Calculated properties

r2SCAN ΔSCF on r2SCAN+rVV10 geometries predicts that a C atom (bonded to H and 2 C, and to 2 Mo of the surface; one of 2 alike) of intact adsorbed CpH on pristine Mo(110) (θ = 0.89 nm⁻²) (remark: its lab check passed, but had no case like this) has an E<sub>B</sub>(C 1s) (E<sub>F</sub> = 0, calibrated to one experimental line) of 284.32 eV. RPBE//r2SCAN+rVV10 predicts that the reaction Hf* + F* + H(Me2amd)(g) → Hf(Me2amd)* + HF(g) (Me2amd = N,N'-dimethylacetamidinate) at a top Hf atom (originally bonded to 6 F) on HfF<sub>4</sub> (-111) (1.78 nm² slab cell) (remark: not checked against measurements) has a ΔE of ligand uptake of 0.35 eV. r2SCAN on HSE06 geometries predicts that Mg on Zr's site next to interstitial H in monoclinic ZrO2 (space group P21/c) (charge 0, spin 1/2, about C1 symmetry) (remark: this charge is never the stable one) has a total spin-up minus spin-down population of the H atoms of 0.00 electrons, a total spin-up minus spin-down population of the Mg atoms of 0.00 electrons, a total spin-up minus spin-down population of the O atoms of 1.03 electrons and a total spin-up minus spin-down population of the Zr atoms of -0.04 electrons. DD-PBE0 on HSE06 geometries predicts that C on Al's site next to Zn on Al's site in alpha-Al2O3 (space group R-3c) (charge -1, spin 1/2, about C1 symmetry, nucleus: Al with 6 O at 1.75 to 2.06 Å, 3.1 Å from the atom with the most spin) (remark: the isotropic part lacks core polarization) has a ²⁷Al Fermi contact coupling A<sub>iso</sub> of 21.3 MHz and a ²⁷Al anisotropic hyperfine constant b (A∥ = a + 2b) of 1.89 MHz. LDA predicts that polar Pca2₁ HfO<sub>2</sub> with cation-site fractions of 6.25% Al and 6.25% Nb (ε<sub>xx</sub> = ε<sub>yy</sub> = 0% referred to the polar phase's (001) plane, this phase's own lowest-energy orientation, one SQS realization, Hf<sub>28</sub>Al<sub>2</sub>Nb<sub>2</sub>O<sub>64</sub>) (remark: not checked against measurements) has a calculated bandgap (counting any defect levels) of 3.2 eV. RPBE//rev-vdW-DF2 gives the reaction Ti(N(CH3)2)2Cl2* → Ti(N(CH3)2)2Cl* + Cl* on Si-terminated C54-TiSi2(111) precovered with 3.7 N(CH3)2 per nm² (slab cell with a surface area of 1.36 nm²) (remark: the saddle has no imaginary mode on a rigid slab; the surface itself rearranges; the layer rearranges into a higher form than its reference, and a lower one may exist) an E<sub>TS</sub> relative to the gas-phase reactant of 4.21 eV. RPBE on rescaled PBEsol geometries predicts that cleavage through a sheet of As on Fe sites in the (100) plane of Fe (space group Im-3m) (3.22 As per nm² or 1 per 4 primitive cells of the plane, neutral cell, cut between atomic planes 1.39 Å apart) (remark: the same calculation in PBEsol missed its lab check) has a change in relaxed work of separation per As atom (bulk-to-surface segregation energy, negative if embrittling) of -1.57 eV and a relative change in relaxed cleavage energy compared with the pristine crystal of -17.5 %. r2SCAN predicts that the Ge<sub>Si</sub>–H<sub>i</sub> center in 4H-SiC (Si_k site, net magnetic moment 1 μB when the charge is 0 and 0 μB when it is -1) (remark: one charge is never the lowest (negative U); the pair isn't bound at some charges; such values missed their lab check) has a luminescence band width at 0 K for capture of an electron by the defect with charge 0 of 0.48 eV. r2SCAN+rVV10 predicts that a surface Hf atom (bonded to 6 O, and to O of the adsorbate; 1.6 Å below the adsorbate-free surface's top heavy atom) beside the adsorbed product of the step O-Zr(C5H5)(NMe2)2* + H2O → O-Zr(C5H5)(NMe2)(OH)* + HNMe2 (earlier: ZrCp(NMe2)3 binds at O-H and loses NMe2 as HNMe2) on hydroxylated m-HfO<sub>2</sub>(-111) with terminal and bridging OH coverages of 2.3 and 2.3 nm⁻² (θ = 0.76 nm⁻²) (remark: the product may have lower forms) has a minimum Hf–O bond length of 2.02 Å, a longest Hf-O bond distance of 2.25 Å and a Hf(surface)-O(adsorbate) bond distance of 2.16 Å. HSE06 predicts that the Ge<sub>Y</sub>–Ge<sub>Y</sub> center in cubic Y<sub>2</sub>O<sub>3</sub> (charge -1, spin 1/2, on the Y site with 6 O at a mean 2.28 Å and the Y site with 6 O at a mean 2.28 Å, about C1 symmetry, nucleus: Ge with 3 O at 1.92 to 2.03 Å, part of the defect, 3.73 Å from the atom with the most spin) (remark: this charge is never the stable one; the isotropic part lacks core polarization) has a germanium-73 hyperfine tensor eigenvalue closest to zero of -0.67 MHz, an intermediate-magnitude principal value of the ⁷³Ge hyperfine tensor of -0.75 MHz and a germanium-73 hyperfine interaction along the principal axis of strongest coupling of -1.00 MHz. LDA predicts that AbC AcB-stacked ZrSSe on HfSe<sub>2</sub>, with ZrSSe ordered S-Zr-Se from the bottom (stacking written from the bottom layer up, anion sites capitalized, lattice mismatch fully accommodated by strain) (remark: not checked against measurements; rough, as the gap is nearly or fully closed) has an E<sub>v</sub> vs. top-surface vacuum level of -5.572 eV and an E<sub>CBM</sub> − E<sub>vac</sub> (top side) of -5.476 eV. rev-vdW-DF2 with HSE06 band edges predicts that the K<sub>i</sub> defect in alpha-AlF<sub>3</sub> (space group R-3c, rhombohedral) (Δμ<sub>i</sub> = 0 for all elements, relative to the elemental phases) (remark: a lower state may be missing; not checked against measurements) has a ΔH<sub>f</sub> (E<sub>F</sub> = E<sub>VBM</sub> + E<sub>g</sub>/2) of -0.75 eV and a stable charge state q at midgap E<sub>F</sub> of 1 e. r2SCAN+rVV10 on r2SCAN geometries gives cleavage on the (01-12) plane of SiO2 (space group P3121) (α-quartz structure, cut between atomic planes 0.23 Å apart, with O outermost on one side and Si on the other) (remark: not checked against measurements; a lower magnetic state may have been missed; may depend on the slab's thickness; the indices depend on the axes' setting, which may be turned 180° about c from the usual one) an ideal work of separation W<sub>sep</sub> to create two unrelaxed surfaces of 7.18 J/m2. r2SCAN on HSE06 geometries predicts that the F<sub>O</sub>–N<sub>O</sub> center in rutile GeO<sub>2</sub> (space group P4<sub>2</sub>/mnm, tetragonal) (charge +1, spin 1/2, about C2v symmetry, nucleus: F with 3 Ge at 2.01 to 2.07 Å, part of the defect, 2.46 Å from the atom with the most spin) has a spin-up minus spin-down electron count in the atom's Voronoi cell of -0.003 electrons. harmonic transition-state theory on rev-vdW-DF2 predicts that NH<sub>3</sub>* → NH<sub>2</sub>* + H* on Ru(10-15) at a p-cymene precoverage of 0.6 nm⁻² (1.69 nm² cell, cymene: p-cymene) (remark: this method missed its lab check on clean surfaces' barriers; the barrier may be too high, as the path starts above the reactants' lowest state; the search may have missed a lower arrangement of the layer; any barrier to entering the layer is left out) has a log10(reaction probability per collision from the gas) at 300 °C, site blocking by the layer ignored of -0.1. HSE06 predicts that Pd migration by the interstitial mechanism in hexagonal La2O3 (space group P-3m1) (path: the lowest for long-range travel within one plane, charge +2) (remark: a rival form or path lies close; not checked against measurements) has a ΔV<sub>m</sub> (> 0 if the migration barrier rises under compression) of 7.0 Å^3, a rate of change of the diffusion barrier with equibiaxial tensile strain in the (001) plane of 63 meV/%, a minimum strain derivative of the migration barrier over orientations, uniaxial stress along [100] (tensile strain positive) of -20 meV/% and a largest (most positive) strain coefficient of the migration energy among orientations, under uniaxial tension along [100] of 49 meV/%. r2SCAN+rVV10//rev-vdW-DF2 predicts that the reaction Rh(EtCp)(cod)* → Rh(cyclo[C(CHCH3)CHCHCHCH])(cod)* + H* on Rh(111) precovered with 10.2 H per nm² (1.57 nm² cell, cod: 1,5-cyclooctadiene) (remark: the same calculation in rev-vdW-DF2 missed its lab check on clean surfaces' barriers; any barrier to entering the layer is left out; the slab's lower magnetic state isn't used) has an E<sub>TS</sub> relative to the gas-phase reactant of -1.54 eV. transition-state theory on r2SCAN+rVV10 predicts that one H2 molecule in a-As<sub>2</sub>Se<sub>3</sub> (at the migration bottleneck of one glass model, centred 1.98 Å from the nearest atom before gas insertion, tightest contact 2.56 Å from guest H to host Se) (remark: not checked against measurements; a learned potential made the glass; uncertain by an order of magnitude or more; a real film may be far more permeable) has a log10 permeability coefficient (mol m⁻¹ s⁻¹ Pa⁻¹) for that cell at 25 °C, dilute gas of -23.4, a log10 permeability coefficient (mol m⁻¹ s⁻¹ Pa⁻¹) for that cell at 200 °C, dilute gas of -19.5 and a log10 permeability coefficient (mol m⁻¹ s⁻¹ Pa⁻¹) for that cell at 400 °C, dilute gas of -17.5. r2SCAN+rVV10 predicts that a C atom (bonded to 2 H, C and Zn, and to Ta of the surface; one of 2 alike) of intact adsorbed ZnEt2 on structurally distorted (100)-oriented cubic TaN with a bare surface (θ = 0.65 nm⁻²) (remark: the thin slab distorts; the surface is metastable, as it has a lower form) has a d(C–H) of 1.10 Å, a bonded C–C distance of 1.53 Å, a d(C–Zn) of 1.99 Å, a length of the C-Ta bond to the substrate of 2.81 Å and a height above the topmost non-hydrogen atom of the adsorbate-free surface of 2.1 Å. ωB97X-D3(BJ) predicts that gaseous Ru(vtms)(CO)4⁺ (doublet, cation of: tetracarbonyl(vinyltrimethylsilane)ruthenium) has a zero-point energy E<sub>ZP</sub> of 5.223 eV. r2SCAN+rVV10 predicts that the reaction Si(SiH3)4(g) → Si(SiH3)3* + SiH3* (dissociative adsorption) at the two atoms of one dimer (bare Si and bare Si) on Si(001) 2x1 (rest of the surface covered with H) (A<sub>cell</sub> = 2.36 nm²) has a Si-Si distance at the transition state (a bond that the reaction forms, shorter of two) of 2.67 Å, a Si-Si distance at the transition state (a bond that the reaction forms, longer of two) of 2.94 Å, a Si-Si distance at the transition state (a bond that the reaction breaks) of 2.43 Å and a lower bound on the magnitude of the TS imaginary frequency of 255 1/cm. B2GP-PLYP-D3(BJ)//ωB97X-D3(BJ) gives the gas-phase dissociative electron attachment e⁻ + AsMe2(SiMe3) → AsMe2⁻ + SiMe3 (remark: not checked against measurements) a thermodynamic threshold energy at 0 K of 2.23 eV. DD-r2SCAN gives the Ti<sub>B</sub> defect in cubic BAs (space group F-43m, cubic) (net spin moment: 0 μB for charge +1, 1 μB for charge 0, metastable defect configuration for charge +1) a mass-weighted displacement ΔQ between charge states +1 and 0 of 0.58 amu^½ Å and a peak atomic displacement for the +1/0 charge-state pair of 0.02 Å. HSE06 gives the Zn<sub>Sn</sub> defect in cassiterite (SnO<sub>2</sub>) (charge +2, spin 2, about C2v symmetry, nucleus: Sn with 6 O at 2.00 to 2.16 Å, 2.16 Å from the atom with the most spin, mean of 2 alike) (remark: a lower, rearranged state exists; the isotropic part lacks core polarization) a smallest-magnitude principal value of the ¹¹⁹Sn hyperfine tensor of 35.1 MHz, a ¹¹⁹Sn HFC tensor principal value (second largest in magnitude) of 36.7 MHz and a largest-magnitude principal value of the ¹¹⁹Sn hyperfine tensor of 40.6 MHz. r2SCAN gives interstitial Ta in zinc-blende GaAs (space group F-43m) (net spin 3 μB at charge +2 and 2 μB at charge +1) (remark: such values missed their lab check) a luminescence band width at 0 K for capture of a hole by the defect with charge +1 of 0.13 eV. r2SCAN predicts that an O atom (bonded to 1 In, 1 Ga and 2 Zn; 3.53 Å from the defect) at an O vacancy (charge +2; the missing O was bonded to 2 In and 2 Zn; nearest metals Zn at 2.2 Å, In at 2.2 Å, Zn at 2.6 Å, In at 2.6 Å and Ga at 3.3 Å) in non-crystalline In–Ga–Zn oxide with [In]:[Ga]:[Zn] = 5:1:6 (remark: such values missed their lab check; a learned potential made the glass) has a C_Q(¹⁷O) of -2.15 MHz and a quadrupolar asymmetry of 0.72. rev-vdW-DF2 gives atomic I adsorbed on Co/Si-terminated CoSi(100) precovered with 1.9 (EtCp) per nm² (slab cell with a surface area of 1.56 nm²) a Bader charge on the adsorbate (net) of -0.41 e, a work function shift upon adsorption of 0.28 eV and a maximum harmonic vibrational wavenumber of the adsorbate of 112 1/cm. HSE06 on r2SCAN geometries predicts that a Ga atom (neighbours O at 1.92, 1.92, 1.93, 1.94 and 2.02 Å; nearest metal Zn at 3.11 Å; 4.55 Å from the defect) at an O vacancy with one H 2.8 Å away (charge 0; as H on metal; the missing O was bonded to 1 In, 1 Ga and 2 Zn; the metals nearest to the vacant site are Ga at 2.0 Å, In at 2.0 Å, Zn at 2.2 Å, Zn at 2.5 Å and In at 3.6 Å) in non-crystalline In–Ga–Zn oxide with [In]:[Ga]:[Zn] = 3:2:1 (remark: a learned potential made the glass; it may ionize in a larger cell; this form is never the stable one in HSE06) has a s-orbital spin population in the atom's PAW sphere of 0.005 electrons, an α minus β p-electron population in the atom's PAW sphere of 0.005 electrons and an atomic d spin population ρ<sub>d</sub> within the PAW radius of 0.002 electrons. optB86b-vdW on r2SCAN geometries predicts that vacancy-mediated Hf diffusion in ZrB<sub>2</sub> (space group P6/mmm, hexagonal) (substitutional on the Zr site, paired with V_Zr) (remark: not checked against measurements; activation energies built on it missed their lab check) has a barrier to migration parallel to the (001) plane of 6.15 eV, an upper-bound activation energy for migration in three dimensions of 8.30 eV and an E<sub>saddle</sub>,max (solute hops) − E<sub>min</sub> (solute–vacancy pair) of 6.15 eV. HISS predicts that the Be<sub>Ga</sub>–Ca<sub>Ga</sub> center in wurtzite GaN (space group P6<sub>3</sub>mc, hexagonal) (N↑ − N↓ equivalent to 0 μB at q = 0 and 1 μB at q = -1) has a mass-weighted displacement ΔQ between charge states 0 and -1 of 5.34 amu^½ Å and a peak atomic displacement for the 0/-1 charge-state pair of 0.80 Å. r2SCAN with HSE06 band edges predicts that the Ce<sub>Al</sub> defect in ordered Ga<sub>0.75</sub>Al<sub>0.25</sub>P (space group P-43m, cubic) (chemically ordered alloy, growth conditions giving the lowest formation energy, Δμ(Ce) = -3.47 eV, Δμ(Al) = -1.4 eV with respect to elemental Ce and Al) (remark: the defect may not keep this charge in a larger cell; not checked against measurements) has a formation energy at the VBM for charge state +2 of 3.15 eV and a formation energy at the VBM for charge state -2 of 8.40 eV. RPBE on r2SCAN+rVV10 geometries gives a wurtzite Al<sub>0.86</sub>B<sub>0.14</sub>N(0001) thin-film capacitor with its top and bottom Al(111) electrodes shorted together (t<sub>FE</sub> = 8 cation layers, ordered alloy (minority-cation zigzag chains), Al (fcc) strained to the FE, abrupt interfaces, single domain) (remark: the same calculation in r2SCAN+rVV10 missed its lab check; the electrode is strained by up to 5.2%; an electrode reconstructed; includes any change in the interface's bonding) a Φ<sub>n</sub>(P away from electrode) − Φ<sub>n</sub>(P toward electrode) of -0.03 eV.